Relaxed structures from a DFT study of an O vacancy holding one H in amorphous Ga-Sn-Zn oxide (Ga:Sn:Zn = 1:2:4)

They can include metastable forms and reference structures, such as a clean host or a free molecule. Learned potentials proposed many of the starting structures, and made any amorphous part.

A periodic cell (Ga10HO94Sn20Zn40, net moment 1 μB), relaxed in HSE06:
165
Lattice="12.6092 0 0 0 12.6092 0 0 0 12.6092" pbc="T T T"
O 10.442 5.796 0.015
O 1.712 6.405 0.058
Zn 3.534 9.524 0.238
Zn 6.982 4.124 0.337
O 3.67 11.423 0.292
Sn 8.549 6.775 0.366
O 12.468 9.517 0.446
O 9.331 10.018 0.45
O 8.19 0.613 0.526
Zn 6.391 12.322 0.571
Zn 9.637 11.915 0.698
O 7.094 8.163 0.893
Zn 10.774 3.299 1.072
Ga 2.228 12.194 1.095
O 12.437 4.397 1.166
O 4.641 6.426 1.177
O 12.167 1.579 1.365
Ga 2.851 6.588 1.492
Sn 4.421 2.342 1.614
Sn 1.186 2.828 1.641
O 2.982 3.87 1.594
O 2.557 1.279 1.672
O 6.345 3.026 1.713
O 7.904 5.414 1.746
Ga 11.429 6.028 1.678
O 2.585 8.564 1.692
O 5.23 0.536 1.897
O 9.733 7.396 1.946
O 6.336 10.705 1.95
Zn 7.849 1.788 2.143
Zn 10.028 9.337 2.174
Zn 6.032 5.865 2.35
O 0.047 7.256 2.259
Sn 0.578 9.259 2.277
O 1.44 11.127 2.376
O 9.681 2.489 2.48
O 9.921 11.95 2.649
Ga 6.766 8.882 2.664
Zn 10.926 0.995 2.787
O 10.623 5.201 3.108
O 2.415 5.94 3.185
O 8.396 9.641 3.296
O 11.551 9.66 3.344
Zn 3.346 9.346 3.379
Sn 5.576 11.932 3.444
Sn 8.934 6.236 3.526
O 5.068 8.524 3.521
O 7.45 0.441 3.6
O 4.183 2.711 3.582
O 1.28 3.198 3.573
Ga 2.999 4.225 3.574
O 7.15 7.202 3.63
Ga 8.48 11.478 3.782
O 3.804 11.133 3.896
O 12.286 0.395 4.02
O 5.077 5.297 3.953
Zn 0.9 6.741 3.98
Zn 10.014 3.586 4.125
O 1.531 8.832 4.127
Zn 1.376 11.988 4.087
Zn 11.294 11.321 4.327
O 8.419 4.597 4.561
Zn 0.446 1.986 4.778
Sn 5.099 7.092 4.924
O 6.7 10.946 4.885
Zn 6.606 4.527 5.038
O 9.826 7.382 4.997
H 2.309 0.408 5.103
O 5.159 0.571 5.089
Zn 9.021 9.119 5.12
O 11.368 2.861 5.227
O 9.578 11.056 5.254
Zn 7.079 1.179 5.471
Sn 4.208 2.301 5.51
O 2.983 3.844 5.488
O 0.357 11 5.57
O 3.22 6.997 5.699
O 0.026 7.071 5.677
Zn 3.569 11.98 5.655
Sn 0.485 9.047 5.839
O 6.029 2.938 6.017
O 6.257 6.064 6.22
Zn 2.558 5.344 6.475
O 5.282 8.45 6.518
O 8.559 1.152 6.564
O 7.87 8.874 6.617
Sn 10.783 7.003 6.706
Sn 6.329 10.194 6.706
O 10.676 4.996 6.789
O 0.574 1.742 6.895
Zn 9.18 11.973 6.922
Sn 11.919 3.371 7.015
O 11.452 8.956 7.102
O 4.552 11.145 7.057
Zn 0.068 12.178 7.13
O 3.701 1.487 7.269
Zn 3.422 7.912 7.391
O 0.824 4.622 7.49
O 1.539 9.051 7.543
Sn 7.001 7.278 7.598
O 8.91 6.604 7.723
O 10.905 12.177 7.806
Zn 6.208 3.07 7.921
O 7.506 11.322 7.948
O 1.841 12.082 7.987
Ga 9.345 4.787 8.069
Zn 4.856 0.098 8.281
Zn 8.924 1.847 8.291
O 3.165 5.859 8.25
O 7.978 3.637 8.357
Zn 2.952 10.557 8.435
Sn 2.015 1.395 8.47
O 10.633 2.995 8.457
O 11.488 6.943 8.673
O 6.612 8.865 8.834
O 6.253 1.279 8.927
O 6.319 6.017 9.015
Sn 12.533 8.703 8.966
O 3.819 8.842 9.03
Sn 1.297 5.446 9.218
Zn 8.229 9.851 9.232
O 5.079 3.67 9.429
Ga 4.576 5.439 9.404
O 1.395 7.368 9.659
O 12.57 10.538 9.744
O 4.467 11.252 9.652
Sn 10.882 12.028 9.778
O 9.056 0.607 9.871
O 9.914 10.263 9.889
Zn 7.247 12.302 9.877
O 12.267 0.958 9.976
O 9.546 5.001 9.964
O 3.469 1.221 10.096
Ga 5.411 9.668 10.052
Zn 7.497 4.827 10.151
Zn 10.978 3.477 10.292
O 2.253 4.354 10.47
O 12.253 5.053 10.475
Ga 3.081 7.953 10.474
Sn 10.706 6.472 10.637
Sn 5.581 2.149 10.672
O 4.064 6.447 10.81
O 7.017 10.515 10.815
O 11.803 8.13 10.93
Zn 2.741 2.677 11.212
Zn 3.985 12.236 11.222
O 7.333 3.034 11.265
O 9.158 7.688 11.266
O 5.925 0.323 11.407
O 2.119 9.183 11.456
Zn 8.783 1.641 11.572
O 4.865 8.819 11.604
Zn 10.365 9.373 11.579
Zn 0.684 10.605 11.567
O 10.594 2.488 11.876
O 7.072 5.778 11.879
O 10.955 12.173 11.865
Sn 12.293 1.106 11.973
Zn 0.935 4.754 12.055
Zn 5.452 6.976 12.125
O 1.07 2.644 12.175
O 4.429 2.673 12.215
Zn 0.712 7.936 12.218
O 1.162 12.349 12.202
Zn 7.485 9.729 12.462

A periodic cell (Ga10HO94Sn20Zn40, charge -1), relaxed in r2SCAN:
165
Lattice="12.6092 0 0 0 12.6092 0 0 0 12.6092" pbc="T T T"
O 10.437 5.753 0.017
O 1.715 6.418 0.051
Zn 3.574 9.485 0.23
Zn 6.948 4.109 0.326
O 3.677 11.39 0.339
Sn 8.549 6.761 0.355
O 12.459 9.523 0.445
O 9.273 9.997 0.431
O 8.225 0.618 0.558
Zn 6.45 12.292 0.613
Zn 9.639 11.887 0.69
O 7.104 8.141 0.924
Zn 10.754 3.345 1.049
Ga 2.228 12.194 1.095
O 12.444 4.412 1.154
O 4.647 6.432 1.171
O 12.17 1.592 1.368
Ga 2.854 6.596 1.49
Sn 4.431 2.353 1.612
Sn 1.196 2.845 1.639
O 2.991 3.903 1.609
O 2.566 1.282 1.672
Ga 11.43 6.035 1.685
O 2.591 8.57 1.69
O 6.361 3.052 1.756
O 7.906 5.41 1.758
O 5.245 0.537 1.894
O 9.755 7.4 1.933
O 6.336 10.702 1.959
Zn 7.845 1.796 2.152
Zn 10.021 9.349 2.153
Zn 6.032 5.832 2.332
O 0.059 7.252 2.269
Sn 0.574 9.264 2.285
O 9.671 2.5 2.446
O 1.437 11.135 2.382
O 9.922 11.941 2.643
Ga 6.765 8.879 2.681
Zn 10.909 1.006 2.77
O 10.619 5.192 3.106
O 2.427 5.97 3.193
O 8.405 9.632 3.298
Zn 3.335 9.376 3.374
O 11.533 9.654 3.352
Sn 8.925 6.24 3.522
O 5.048 8.541 3.501
Sn 5.556 11.937 3.466
O 7.455 0.449 3.607
O 4.186 2.701 3.586
O 1.284 3.228 3.579
Ga 3.031 4.252 3.582
O 7.124 7.196 3.651
Ga 8.476 11.478 3.784
O 5.047 5.288 3.93
O 3.77 11.147 3.949
O 12.305 0.378 3.952
Zn 0.915 6.742 4.002
Zn 9.962 3.575 4.1
O 1.534 8.834 4.129
Zn 1.422 12.005 4.098
Zn 11.31 11.337 4.317
O 8.395 4.6 4.565
Zn 0.441 1.973 4.725
Sn 5.077 7.1 4.91
O 6.704 10.928 4.878
Zn 6.58 4.52 5.028
O 9.833 7.392 4.976
H 2.332 0.441 5.082
O 5.171 0.562 5.109
O 11.316 2.823 5.141
Zn 9.046 9.132 5.127
O 9.595 11.058 5.25
Zn 7.076 1.174 5.491
Sn 4.202 2.302 5.521
O 3.007 3.884 5.491
O 0.373 11.027 5.565
O 3.185 7.025 5.703
O 0.03 7.07 5.683
Zn 3.54 12.018 5.74
Sn 0.476 9.066 5.844
O 6.043 2.938 6.013
O 6.204 6.039 6.223
O 8.584 1.158 6.544
Zn 2.519 5.376 6.466
O 5.256 8.461 6.504
O 7.867 8.853 6.595
O 10.657 4.973 6.734
Sn 10.768 6.985 6.697
Sn 6.33 10.205 6.73
O 0.527 1.706 6.755
Sn 11.891 3.33 6.935
Zn 9.215 11.98 6.919
O 11.421 8.96 7.093
O 4.559 11.168 7.106
Zn 0.113 12.241 7.123
O 3.736 1.519 7.289
O 0.798 4.625 7.428
Zn 3.416 7.961 7.382
Sn 6.99 7.261 7.589
O 1.526 9.064 7.563
O 8.897 6.563 7.706
O 10.939 12.152 7.793
Zn 6.157 3.062 7.922
O 7.568 11.321 7.937
O 1.887 12.163 7.973
Ga 9.347 4.733 8.052
Zn 8.842 1.821 8.305
O 7.939 3.625 8.345
O 3.166 5.847 8.255
Zn 4.785 0.147 8.37
O 10.586 2.979 8.394
Sn 1.956 1.566 8.48
Zn 2.919 10.611 8.482
O 11.45 6.928 8.671
O 6.59 8.891 8.796
O 6.301 1.269 8.929
O 6.321 6.03 9.038
Sn 12.484 8.707 8.971
O 3.79 8.859 9.053
Sn 1.307 5.353 9.201
Zn 8.248 9.837 9.212
Ga 4.572 5.445 9.434
O 5.099 3.684 9.454
O 1.336 7.309 9.634
O 4.466 11.244 9.702
O 9.967 10.19 9.836
O 0 10.551 9.754
Sn 10.878 12.013 9.776
O 9.06 0.594 9.88
Zn 7.255 12.29 9.874
O 12.147 1.024 9.989
O 9.543 4.94 9.954
Zn 7.492 4.801 10.14
Ga 5.411 9.662 10.063
O 3.693 1.209 10.201
Zn 11.013 3.348 10.233
Ga 2.964 7.905 10.407
O 12.26 4.97 10.454
O 2.348 4.436 10.552
Sn 10.707 6.412 10.624
Sn 5.583 2.118 10.696
O 4.11 6.55 10.802
O 7.08 10.508 10.766
O 11.786 8.106 10.949
Zn 2.766 2.662 11.148
O 9.145 7.648 11.233
O 7.354 3.027 11.275
Zn 4.057 12.22 11.302
O 6.015 0.297 11.46
O 2.136 9.157 11.465
Zn 8.778 1.635 11.586
Zn 10.311 9.338 11.572
Zn 0.689 10.599 11.58
O 5.069 8.927 11.728
O 10.579 2.49 11.887
O 7.055 5.761 11.878
O 10.974 12.118 11.882
Sn 12.284 1.103 11.986
Zn 0.954 4.75 12.056
Zn 5.478 7.024 12.139
O 1.102 2.641 12.156
O 4.467 2.774 12.241
Zn 0.684 7.93 12.242
O 1.178 12.35 12.184
Zn 7.362 9.717 12.458

A periodic cell (Ga10HO94Sn20Zn40, charge -1), relaxed in HSE06:
165
Lattice="12.6092 0 0 0 12.6092 0 0 0 12.6092" pbc="T T T"
O 10.443 5.771 0.017
O 1.715 6.404 0.071
Zn 3.563 9.48 0.22
Zn 6.954 4.113 0.336
O 3.668 11.382 0.329
Sn 8.55 6.761 0.365
O 12.485 9.517 0.446
O 9.298 9.995 0.431
O 8.231 0.623 0.563
Zn 6.447 12.319 0.635
Zn 9.637 11.886 0.692
O 7.109 8.15 0.916
Zn 10.767 3.305 1.036
O 12.439 4.385 1.147
Ga 2.225 12.179 1.09
O 4.641 6.413 1.174
O 12.158 1.566 1.341
Ga 2.855 6.587 1.502
Sn 4.423 2.352 1.615
Sn 1.182 2.801 1.606
O 2.954 3.869 1.593
O 2.561 1.267 1.66
O 6.351 3.038 1.747
Ga 11.436 6.019 1.674
O 2.591 8.56 1.698
O 7.905 5.42 1.759
O 5.227 0.541 1.915
O 9.742 7.4 1.933
O 6.335 10.721 1.985
Zn 7.851 1.801 2.158
Zn 10.016 9.343 2.161
O 0.05 7.253 2.253
Sn 0.582 9.258 2.28
Zn 6.035 5.867 2.356
O 1.458 11.115 2.386
O 9.683 2.504 2.455
O 9.914 11.939 2.644
Ga 6.766 8.893 2.669
Zn 10.907 0.994 2.763
O 10.624 5.22 3.109
O 2.41 5.939 3.194
O 8.397 9.646 3.298
O 11.546 9.656 3.329
Zn 3.34 9.381 3.381
O 1.241 3.181 3.54
Sn 8.934 6.258 3.521
O 5.056 8.531 3.496
Sn 5.555 11.942 3.476
O 7.454 0.451 3.608
O 4.164 2.731 3.576
Ga 2.927 4.2 3.563
O 7.152 7.224 3.645
Ga 8.471 11.484 3.782
O 12.286 0.371 3.958
O 5.095 5.325 3.965
Zn 0.899 6.751 3.985
O 3.792 11.143 3.973
Zn 9.981 3.602 4.093
O 1.525 8.83 4.13
Zn 1.399 11.992 4.097
Zn 11.297 11.32 4.312
O 8.412 4.628 4.562
Zn 0.408 1.962 4.743
Sn 5.091 7.12 4.921
O 6.702 10.959 4.898
O 9.824 7.399 4.992
H 2.31 0.445 5.071
O 5.168 0.599 5.084
Zn 6.605 4.56 5.058
Zn 9.009 9.13 5.127
O 11.324 2.869 5.169
O 9.583 11.058 5.245
Zn 7.074 1.181 5.486
Sn 4.217 2.335 5.507
O 2.954 3.856 5.472
O 0.354 11.008 5.566
O 3.211 7.014 5.706
O 0.015 7.08 5.673
Zn 3.554 12.053 5.746
Sn 0.473 9.058 5.841
O 6.038 2.965 6.024
O 6.224 6.091 6.24
Zn 2.566 5.36 6.471
O 5.243 8.503 6.483
O 8.568 1.155 6.559
O 7.848 8.87 6.611
Sn 10.771 6.998 6.7
Sn 6.318 10.22 6.728
O 0.504 1.716 6.77
O 10.67 4.996 6.769
Zn 9.204 11.978 6.914
Sn 11.899 3.354 6.957
O 11.438 8.951 7.097
O 4.57 11.197 7.114
Zn 0.1 12.217 7.134
O 3.71 1.512 7.238
Zn 3.416 7.987 7.359
O 0.799 4.626 7.454
O 1.523 9.054 7.545
Sn 7.007 7.278 7.607
O 8.903 6.585 7.708
O 10.923 12.138 7.802
Zn 6.195 3.045 7.938
O 7.553 11.313 7.939
O 1.88 12.164 7.967
Ga 9.354 4.766 8.067
Zn 8.894 1.835 8.301
O 3.176 5.807 8.261
Zn 4.756 0.176 8.39
Sn 1.937 1.566 8.445
O 10.617 2.994 8.415
O 7.97 3.634 8.352
Zn 2.935 10.624 8.48
O 11.431 6.953 8.68
O 6.584 8.877 8.804
O 6.291 1.271 8.942
O 6.337 6.032 9.034
Sn 12.506 8.686 8.961
O 3.788 8.857 9.038
Sn 1.326 5.348 9.21
Zn 8.236 9.847 9.206
Ga 4.596 5.441 9.42
O 5.13 3.687 9.469
O 1.355 7.301 9.609
O 12.595 10.515 9.741
O 4.467 11.234 9.707
Sn 10.864 12.004 9.775
O 9.06 0.591 9.874
O 9.944 10.209 9.859
Zn 7.249 12.293 9.867
O 12.162 0.963 9.981
O 9.553 4.97 9.962
Ga 5.407 9.655 10.062
O 3.722 1.208 10.193
Zn 7.494 4.796 10.151
Zn 11.008 3.408 10.254
Ga 2.987 7.902 10.395
O 12.266 5.004 10.455
O 2.321 4.41 10.559
Sn 10.715 6.434 10.635
Sn 5.585 2.117 10.707
O 4.097 6.519 10.787
O 7.061 10.5 10.767
O 11.808 8.098 10.947
Zn 2.762 2.638 11.137
O 7.348 3.025 11.284
O 9.161 7.654 11.259
Zn 4.086 12.221 11.303
O 2.138 9.139 11.45
O 6.031 0.306 11.467
Zn 8.776 1.626 11.579
Zn 10.346 9.345 11.571
Zn 0.699 10.583 11.559
O 5.022 8.883 11.692
O 10.587 2.476 11.866
O 7.067 5.767 11.886
O 10.96 12.12 11.872
Sn 12.281 1.078 11.962
O 1.087 2.607 12.14
Zn 0.96 4.742 12.061
Zn 5.46 6.997 12.134
O 4.459 2.741 12.248
Zn 0.705 7.923 12.242
O 1.161 12.329 12.195
Zn 7.431 9.688 12.423

A periodic cell (Ga10HO94Sn20Zn40, charge +1), relaxed in r2SCAN:
165
Lattice="12.6092 0 0 0 12.6092 0 0 0 12.6092" pbc="T T T"
O 10.461 5.747 0.005
Zn 3.503 9.447 0.184
Zn 7.058 4.12 0.344
Sn 8.535 6.786 0.349
O 3.676 11.333 0.325
O 12.472 9.54 0.435
O 9.387 10.028 0.431
O 8.252 0.584 0.481
Zn 6.443 12.262 0.521
Zn 9.732 11.92 0.65
O 7.114 8.183 0.896
Zn 10.799 3.271 1.044
O 4.624 6.405 1.148
Ga 2.27 12.146 1.178
O 12.255 1.579 1.336
O 12.401 4.393 1.3
Ga 2.827 6.518 1.47
O 2.62 1.284 1.612
Sn 4.467 2.346 1.596
O 3.052 3.907 1.617
O 2.542 8.512 1.638
Sn 1.258 2.848 1.697
O 6.396 3.021 1.689
O 7.903 5.418 1.738
Ga 11.354 6.061 1.738
O 5.314 0.548 1.834
O 9.748 7.371 1.942
O 6.448 10.733 1.916
Zn 7.884 1.768 2.097
O 0.063 7.252 2.202
Zn 10.048 9.316 2.159
Zn 6.027 5.86 2.311
Sn 0.567 9.289 2.289
O 9.713 2.478 2.437
O 1.38 11.178 2.469
O 9.999 11.938 2.607
Ga 6.779 8.904 2.661
Zn 10.985 1.008 2.764
O 10.614 5.221 3.2
O 2.406 5.936 3.183
Zn 3.32 9.223 3.336
O 8.436 9.62 3.288
O 11.532 9.606 3.38
Sn 5.687 12.008 3.431
O 5.064 8.527 3.489
O 3.904 11.085 3.474
O 7.543 0.456 3.591
O 4.267 2.676 3.578
O 1.376 3.197 3.627
Ga 3.162 4.27 3.607
Sn 8.893 6.215 3.567
O 7.109 7.19 3.63
Ga 8.54 11.472 3.732
O 5.04 5.279 3.909
O 12.282 0.41 4.05
Zn 0.872 6.713 3.952
Zn 9.993 3.555 4.12
O 1.545 8.826 4.125
H 3.371 11.57 4.149
Zn 11.293 11.314 4.292
Zn 1.383 12.074 4.261
O 8.354 4.526 4.535
Zn 0.514 1.976 4.783
O 6.702 10.886 4.826
Sn 5.115 7.092 4.901
Zn 6.539 4.462 5.04
O 9.754 7.391 5.024
O 5.231 0.523 5.097
Zn 8.996 9.146 5.148
O 11.395 2.82 5.168
O 9.579 11.072 5.252
Zn 7.074 1.196 5.497
Sn 4.153 2.182 5.508
O 3.077 3.848 5.496
O 12.587 7.071 5.623
O 0.222 10.979 5.598
O 3.213 6.987 5.68
Sn 0.448 9.035 5.83
O 5.967 2.904 6.043
O 6.251 6.046 6.206
Zn 2.929 12.263 6.185
Zn 2.47 5.349 6.387
O 5.263 8.461 6.501
O 8.577 1.176 6.554
O 7.83 8.941 6.634
O 10.564 4.963 6.71
Sn 10.753 6.982 6.709
Sn 6.236 10.268 6.679
Zn 9.13 11.97 6.911
O 0.568 1.778 7.036
Sn 11.886 3.401 6.953
O 4.428 11.185 7.058
Zn 0.005 12.211 7.09
O 11.442 8.918 7.151
O 3.517 1.396 7.29
O 0.705 4.79 7.296
Zn 3.407 7.907 7.343
O 1.541 9.034 7.547
Sn 6.982 7.313 7.573
O 8.881 6.608 7.745
O 10.868 12.233 7.81
Zn 6.195 2.992 7.916
O 1.797 12.069 7.949
Ga 9.286 4.777 8.042
O 7.471 11.34 7.957
O 3.165 5.673 8.208
Zn 8.954 1.82 8.294
Zn 4.723 0.084 8.386
O 10.642 2.964 8.432
O 7.951 3.6 8.39
Zn 2.916 10.468 8.462
Sn 1.796 1.402 8.69
O 11.46 6.869 8.682
O 6.205 1.226 8.945
O 6.595 8.846 8.873
O 6.343 6.026 9.018
Sn 12.568 8.62 8.978
O 3.81 8.706 9.02
Sn 1.338 5.237 9.127
Zn 8.198 9.831 9.229
Ga 4.641 5.397 9.295
O 5.106 3.62 9.446
O 1.906 3.341 9.505
O 1.403 7.187 9.604
O 12.567 10.509 9.743
O 4.371 11.157 9.708
Sn 10.912 11.953 9.755
O 9.077 0.574 9.863
O 0 0.974 9.89
O 9.88 10.23 9.9
Zn 7.229 12.263 9.858
O 9.573 4.951 9.95
O 3.27 1.096 10.107
Zn 7.52 4.804 10.14
Ga 5.371 9.597 10.078
Zn 10.998 3.461 10.236
O 12.348 4.978 10.478
Ga 3.049 7.804 10.457
Sn 10.717 6.439 10.62
Sn 5.686 2.15 10.714
O 3.899 6.165 10.778
O 11.837 8.09 10.938
O 6.957 10.496 10.855
Zn 2.798 2.745 11.179
O 9.171 7.667 11.245
O 7.44 3.015 11.285
Zn 3.891 12.204 11.258
O 5.861 0.294 11.409
O 2.074 9.1 11.384
O 4.765 8.616 11.542
Zn 8.881 1.607 11.551
Zn 10.385 9.324 11.569
Zn 0.722 10.6 11.562
O 10.716 2.462 11.824
O 11.063 12.238 11.777
Sn 12.447 1.149 11.932
O 7.061 5.75 11.851
Zn 5.372 6.798 12.037
O 1.155 2.813 12.184
O 4.446 2.753 12.164
Zn 0.665 4.8 12.207
O 1.248 12.335 12.22
Zn 0.706 7.911 12.279
Zn 7.506 9.783 12.513
O 1.723 6.329 12.592

A periodic cell (Ga10HO94Sn20Zn40, charge +1), relaxed in HSE06:
165
Lattice="12.6092 0 0 0 12.6092 0 0 0 12.6092" pbc="T T T"
O 10.47 5.759 0.004
Zn 3.495 9.445 0.169
O 3.654 11.332 0.31
Zn 7.064 4.128 0.359
Sn 8.536 6.782 0.356
O 12.496 9.532 0.436
O 9.396 10.021 0.419
O 8.258 0.581 0.479
Zn 6.44 12.283 0.541
Zn 9.729 11.908 0.646
O 7.123 8.183 0.894
Zn 10.816 3.243 1.043
O 4.619 6.394 1.149
Ga 2.258 12.143 1.165
O 12.258 1.569 1.321
O 12.401 4.377 1.303
Ga 2.826 6.517 1.472
O 2.617 1.275 1.602
Sn 4.463 2.336 1.601
O 3.045 3.88 1.61
O 2.54 8.507 1.638
Sn 1.259 2.826 1.678
O 6.391 2.99 1.665
O 7.897 5.426 1.737
Ga 11.352 6.056 1.731
O 5.293 0.54 1.855
O 9.739 7.365 1.938
O 6.442 10.741 1.937
Zn 7.897 1.762 2.099
O 0.054 7.253 2.192
Zn 10.038 9.309 2.155
Zn 6.022 5.9 2.333
Sn 0.571 9.283 2.284
O 9.726 2.475 2.446
O 1.401 11.156 2.462
O 9.992 11.94 2.601
Ga 6.779 8.913 2.653
Zn 10.993 0.996 2.761
O 10.608 5.239 3.195
O 2.396 5.919 3.176
Zn 3.321 9.225 3.33
O 8.429 9.629 3.287
O 11.538 9.613 3.347
Sn 5.688 12.008 3.441
O 5.066 8.508 3.486
O 3.924 11.071 3.515
O 7.54 0.449 3.59
O 4.265 2.689 3.576
O 1.369 3.168 3.599
Ga 3.126 4.247 3.595
Sn 8.896 6.227 3.567
O 7.128 7.206 3.621
Ga 8.542 11.473 3.726
O 5.05 5.302 3.93
Zn 0.862 6.718 3.937
O 12.272 0.406 4.064
Zn 10.002 3.574 4.114
O 1.535 8.821 4.126
H 3.386 11.571 4.16
Zn 1.369 12.058 4.247
Zn 11.287 11.299 4.29
O 8.358 4.547 4.529
Zn 0.5 1.98 4.789
O 6.698 10.904 4.842
Sn 5.111 7.103 4.911
O 9.743 7.394 5.036
O 5.233 0.546 5.083
Zn 6.547 4.489 5.057
Zn 8.961 9.144 5.15
O 11.406 2.857 5.185
O 9.57 11.07 5.245
Zn 7.076 1.204 5.489
Sn 4.168 2.197 5.504
O 3.051 3.825 5.479
O 12.567 7.082 5.611
O 0.208 10.953 5.598
O 3.229 6.975 5.695
Sn 0.45 9.024 5.833
O 5.964 2.922 6.058
O 6.262 6.088 6.204
Zn 2.921 12.281 6.193
Zn 2.522 5.325 6.412
O 5.25 8.491 6.489
O 8.562 1.168 6.569
O 7.806 8.949 6.647
O 10.576 4.982 6.737
Sn 10.752 6.991 6.71
Sn 6.222 10.279 6.674
Zn 9.13 11.97 6.905
Sn 11.896 3.423 6.963
O 0.561 1.801 7.052
O 4.436 11.203 7.066
Zn 0.003 12.18 7.096
O 11.455 8.904 7.156
O 3.504 1.413 7.268
O 0.706 4.8 7.309
Zn 3.406 7.947 7.324
O 1.532 9.031 7.541
Sn 6.986 7.321 7.583
O 8.878 6.62 7.739
O 10.868 12.225 7.823
Zn 6.217 2.987 7.937
O 7.456 11.328 7.951
O 1.791 12.081 7.956
Ga 9.291 4.801 8.054
O 3.169 5.633 8.236
Zn 8.99 1.833 8.287
Zn 4.69 0.116 8.4
O 10.667 2.976 8.436
O 7.974 3.608 8.394
Zn 2.928 10.487 8.467
Sn 1.772 1.406 8.686
O 11.437 6.887 8.691
O 6.595 8.815 8.893
O 6.191 1.233 8.968
O 6.346 6.011 8.998
Sn 12.569 8.605 8.973
O 3.806 8.717 9.013
Sn 1.342 5.229 9.128
Zn 8.188 9.835 9.208
Ga 4.651 5.39 9.31
O 1.886 3.335 9.507
O 5.131 3.622 9.48
O 1.405 7.177 9.579
O 12.547 10.483 9.738
O 4.383 11.158 9.71
Sn 10.901 11.944 9.755
Zn 7.224 12.267 9.847
O 9.08 0.572 9.855
O 0.002 0.962 9.892
O 9.865 10.24 9.901
O 9.584 4.968 9.954
O 3.241 1.079 10.078
Zn 7.526 4.811 10.148
Ga 5.375 9.598 10.075
Zn 11.011 3.48 10.24
Ga 3.052 7.804 10.436
O 12.359 4.994 10.477
Sn 10.723 6.446 10.629
Sn 5.712 2.157 10.738
O 3.908 6.182 10.773
O 6.958 10.497 10.843
O 11.846 8.08 10.934
Zn 2.794 2.712 11.17
O 7.451 3.018 11.298
O 9.18 7.656 11.262
Zn 3.912 12.211 11.252
O 5.868 0.303 11.418
O 2.077 9.087 11.369
Zn 8.893 1.598 11.546
O 4.768 8.623 11.536
Zn 10.389 9.319 11.55
Zn 0.721 10.588 11.551
O 10.727 2.457 11.815
O 11.056 12.247 11.759
Sn 12.444 1.141 11.92
O 7.068 5.759 11.857
Zn 5.368 6.806 12.045
O 4.438 2.707 12.165
O 1.149 2.798 12.18
Zn 0.661 4.792 12.215
O 1.223 12.328 12.223
Zn 0.72 7.906 12.276
Zn 7.53 9.752 12.475
O 1.723 6.316 12.601
